DFT results

At the r²SCAN+rVV10 level, Gd-doped wurtzite GaN with Gd on 16.7% of cation sites ((0001) film, biaxial strain ε = 0%, one quasi-random cation arrangement in a Ga₄₀Gd₈N₄₈ cell) (remark: not checked against measurements) shows a v_L along c at constant D of 6.75 km/s.
At the r2SCAN meta-GGA level, wurtzite AlN with Sr on 8.33% of the cation sites and Ti on 8.33% of the cation sites (stress-free, one quasi-random Al40Sr4Ti4N48 cell) shows a v_L along c at constant D of 9.51 km/s.
According to r²SCAN+rVV10, scandium-doped wurtzite GaN (16.7% of cation sites) with dopants filling consecutive basal planes in turn (unstrained Ga₄₀Sc₈N₄₈ supercell) (remark: not checked against measurements) has a v_L along c at constant D of 7.85 km/s.
According to HSE06 hybrid DFT, Sr-Si co-doped wurtzite GaN with 4.17% Sr and 4.17% Si on the cation sites (σ = 0, single SQS configuration, Ga₄₄Sr₂Si₂N₄₈) (remark: not checked against measurements) has a v_L along c at constant D of 7.97 km/s.